{"compound": "α-cristobalite SiO2(101) surface with 4.9 single silanol groups per nm²", "system": "C atom (in C10H28GeO2SbSi2; bonded to 2 H, O and C; one of 2 alike) of the adsorbed product of the step O-Ge(OEt)3* + Sb(SiMe3)3 → O-Ge(OEt)2(Sb(SiMe3)2)* + SiMe3(OEt) (earlier: Ge(OEt)4 binds at O-H and loses OEt as EtOH), adsorbed at an areal density of 0.61/nm²", "method": "r2SCAN ΔSCF on r2SCAN+rVV10 geometries", "remark": "its lab check passed, but had no case like this; the product may have lower forms; less sure, as electrons probably drifted into a level that the hole pulls down", "C 1s BE (vs. E_vac of the adsorbate-free surface, one-point calibration to experiment) [eV]": 292.00}